Calculated properties

crystal; symmetry; case; method; cell volume per atom [Å^3/atom]
Ta6MoW4Ir; Imm2; -; HISS; 16
MgBe₃Ge₄P₈; C2; -; DFT-PBEsol; 18
MgV2O2F8; C2/m; +1% biaxial strain in the (001) plane; rev-vdW-DF2; 14
Y₂WMoSi₂C; Cm; uniaxial strain ∥ [001]: -2%; DFT (r2SCAN); 17
Sr4Au3Sb; I4/mmm; +1% biaxial strain in the (001) plane; HSE12s+SOC; 30
HfTi₂Cr₂N₅; R3m; +0.8% (0001) biaxial strain; DFT (r2SCAN); 10
Ir₃Co₄; R3m; uniaxial strain ∥ [11̄00]: -1%; PET-OMat-S (machine-learned potential); 13
CsTaCl₆; C2/m; -; DFT (r2SCAN); 33